Simulation summary

| Crystal | Space group | Method | Result |
|---|---|---|---|
| Al12O24SnSr8 | Pm-3m | HSE06 | theoretical least direct gap 1.58 eV; theoretical band gap with spin-orbit coupling 1.48 eV |
| BiScO4 | Pca21 | r2SCAN | theoretical least direct gap 1.53 eV; theoretical band gap with spin-orbit coupling 1.57 eV |
| AlGaN2 | Pna2_1 | HSE06 | theoretical least direct gap 4.44 eV |
| Li2N3SiY | C2/m | HSE06 | theoretical least direct gap 3.69 eV; theoretical band gap with spin-orbit coupling 3.58 eV |
| Mg5Nb4O15 | P-3 | r2SCAN | theoretical least direct gap 3.86 eV |
| Al7LiN6O2 | P2/m | HSE06 | theoretical least direct gap 5.29 eV |
| Bi2O10Se3 | C2/c | HSE06 | theoretical least direct gap 5.09 eV |
| BaLu2Se4 | Pnma | HSE06 | theoretical least direct gap 2.08 eV; theoretical band gap with spin-orbit coupling 1.96 eV |
| LaN5Zr3 | Cmcm | HSE06 | theoretical least direct gap 1.33 eV; theoretical band gap with spin-orbit coupling 0.99 eV |
| Lu2Mg3O6 | C2/c | HSE06 | theoretical least direct gap 5.83 eV |
| Sc4Hf3O12 | P-1 | HSE06 | theoretical least direct gap 6.09 eV |
| Mg4Ti3O10 | P1 | HSE06 | theoretical least direct gap 5.02 eV; density 3.58 g/cm³; energy above competing phases 26 meV/atom |
| Al2AsCs2NaSe3 | Pnma | HSE06 | theoretical least direct gap 2.76 eV; theoretical band gap with spin-orbit coupling 2.76 eV |
| Mg2SeS | I-42d | r2SCAN | theoretical least direct gap 3.64 eV |
| K4PbF6 | R-3c | r2SCAN+rVV10 | theoretical least direct gap 5.34 eV |
| Ca2SSe | P6_3/mmc | HSE06 | theoretical least direct gap 3.90 eV; theoretical band gap with spin-orbit coupling 2.93 eV |